r2SCAN+U+rVV10 run on MoBrCl3 (P-1, #2) finished: bulk modulus K = 17 GPa
r²SCAN run on Hf4CoGa (P4/mcc, #124) finished: shear modulus μ = 33 GPa, tensile modulus = 92 GPa
G0W0 with spin-orbit coupling run on CdRe2O8 (P-3m1) finished: calculated energy band gap = 7.02 eV
r2SCAN+rVV10 run on BaCu2GeS4 (P3121) finished: bulk modulus K = 67 GPa
G0W0@r2SCAN, before the exciton run on Tm3Cu3Sb4 (I-43d, #220) (remark: 4f levels left out) finished: calculated QP gap Eg (G₀W₀, no e–h interaction) = 0.79 eV
PBEsol run on TaNi9Sb2 (P4/mmm, #123) finished: net magnetic moment μ = 0.00 Bohr magnetons per atom
r²SCAN run on HfTe (P4/nmm, #129) finished: V/N = 25.8 Å³/atom
the study of a defect in DD-RSH-CAM (with r2SCAN's lattice and size correction) run on CuAu-ordered Ga2AsP, Se in an interstitial position finished: DD-RSH-CAM donor ionization energy = 1.75 eV, depth of the deepest CTL from the closest band edge (DD-RSH-CAM functional) = 0.17 eV